The (110) surface of Fr2TeS2 (Cmc21) (19.2 Å film) was studied in DFT-r2SCAN, where its ionization potential equals 3.65 eV.
A (11-20) slab of BaCuZn2 (R-3m, rhombohedral) (film 8.5 angstroms in thickness) was studied in DFT-PBEsol, where its surface energy σ equals 0.83 J m-2.
Pd4Pt2AlIn (I4/mmm, tetragonal) was studied in SevenNet-0 (machine-learned potential), where its bulk elastic modulus equals 177 GPa.
Within DFT-r2SCAN, a neutral missing Ag atom in AgCuPS4 (I-4, tetragonal) (supercell size: 35 atoms, reference: pure elements) is found to have a formation energy E_f of 1.18 eV.
A B dopant on a C site (next to 5 Ti and 1 Zr) in TiZrCN (P4mm, tetragonal) (1 out of 8) was studied in WC, where its electronic density of states near the Fermi level (within about 0.4 eV) equals 0.259 states/eV per atom.
Within DFT-HSE06, a (100) slab of YAu3Ga2 (C2/m, monoclinic) (film 7.6 angstroms in thickness) is found to have a calculated Eg of 0.00 eV.
InAl2P2As (Cm, monoclinic) was studied in MVS, where its reciprocal of the direction-averaged inverse hole effective mass equals 0.353 m_0.
Within DFT-HSE06, a (100) thin film of YMnFeGe2 (≈8 Å thick, Mn → Cr substitution at the outermost Mn sites) is found to have an electronic density of states near the Fermi level (within about 0.2 eV) of 0.411 states/eV per atom, a spin polarization near EF of 7.23 % and a maximum local spin moment of 3.525 μB.
The (110) surface of Cs2ThH2S4 (P-1) (13.1 Å film) was studied in HSE12s, where its calculated Eg equals 3.56 eV.
A (100) slab of Ni8Cu3 (C2/m, monoclinic) (film 3.8 angstroms in thickness) was studied in DFT-HSE06 (remark: doubtful), where its work function Φ equals 4.21 eV.
An In dopant on a Ge site in Sr2Ir2GaGe (P4mm, tetragonal) (1 out of 4) was studied in DFT-PBEsol, where its substitutional energy equals 1.04 eV.
Within HISS, a (100) slab of CaPdAuAg (I-4m2, tetragonal) (film 4.2 angstroms in thickness) is found to have a calculated Eg of 0.00 eV.